Within PW91, tetragonal Pt₂CuIn in P4/mmm (uniaxial strain ∥ [100]: +1%) (remark: doubtful) is found to have a mean magnitude of the group velocity on the Fermi surface of 5.707 10⁵ m/s.

Within DFT (PBEsol), tetragonal CaMnSb₂ in I4/mmm (under 8 GPa pressure) is found to have a cell volume per atom of 21 Å^3/atom.

Within DFT (PBE), rhombohedral Ni₂PBr in R3m is found to have a formation energy from the elements of -0.1 eV/atom.

Within TPSS, tetragonal CdZnS₂ in P4̄m2 is found to have a calculated lowest direct band-gap energy E_dir of 1.553 eV.